Simulation summary

La3Re2O10 (C2/m, monoclinic), -2.25% biaxial strain in the (001) plane, other dimensions held | LAK | highest spin magnetic moment among all atomic sites 0.347 Bohr magnetons
MnCdCl4, two-dimensional structure, on the lattice of MgCdCl4 | GGA-PBE | highest spin magnetic moment among all atomic sites 4.322 Bohr magnetons
Cr2W2O9 (Fddd, orthorhombic) | PBE+U | highest spin magnetic moment among all atomic sites 2.860 Bohr magnetons
NiAlF5 (C2/m, monoclinic), +0.8% biaxial strain in the (001) plane | GGA-PBEsol | highest spin magnetic moment among all atomic sites 1.702 Bohr magnetons | E(ε) − E(0) 0.793 meV per atom | mean in-plane normal stress in the tension-positive convention 2.185 GPa